First-principles data

Q: What does SevenNet-l3i5 (machine-learned potential) give for V5CrPd2 [P-4m2, tetragonal]?
A: The mean atomic volume is 13.8 Å³ per atom.

Task: estimate the MACE-MPA-0 (machine-learned potential) result for ordered PuSe0.75S0.25 [Pm-3m, cubic].
Answer: mean atomic volume 24.5 Å³ per atom